gaseous Zn(CH2Ph)Cl, name: (benzyl)chlorozinc
functional: ωB97X-D3(BJ)
zero-point energy: 3.275 eV

gaseous SnCl3(NMe2), name: trichloro(dimethylamido)tin
functional: ωB97X-D3(BJ)
zero-point energy: 2.348 eV

gaseous InMe(OMe)2⁺, doublet, cation of: dimethoxo(methyl)indium
functional: ωB97X-D3(BJ)
zero-point energy: 3.170 eV

gaseous ZnMe(iBu), name: isobutyl(methyl)zinc
functional: ωB97X-D3(BJ)
zero-point energy: 4.273 eV

gaseous MoCp(NH2)⁻, doublet, anion of: amido(cyclopentadienyl)molybdenum
functional: ωB97X-D3(BJ)
zero-point energy: 2.874 eV

gaseous WOI, name: iodooxotungsten
functional: ωB97X-D3(BJ)
zero-point energy: 0.086 eV

gaseous TaH2Cl3⁻, doublet, anion of: trichlorodihydridotantalum
functional: ωB97X-D3(BJ)
zero-point energy: 0.448 eV
lowest harmonic wavenumber: 75 cm-1
highest harmonic wavenumber: 1848 cm-1

gaseous SeEtCl⁺, doublet, cation of: chloro(ethyl)selenium
functional: ωB97X-D3(BJ)
zero-point energy: 1.839 eV